Crystal  Case  Functional  Average in-plane Young's modulus Y2D [N/m]
MoTe2  2D sheet  Stillinger-Weber (force field)  80.40
WO2  sheet  DFT-LDA  255.7
AlN  2D sheet  SevenNet-0 (machine-learned potential)  109.7
Bi2Te3  2D sheet  vdW-DF  52.67
As  sheet  rev-vdW-DF2  52.18
SnPtSe4  2D sheet  PET-OMat-S (machine-learned potential)  61.24
SiGeS2Se2  sheet  DFT (PBE)  77.95
Ti3SnS8  2D sheet  SevenNet-l3i5 (machine-learned potential)  58.52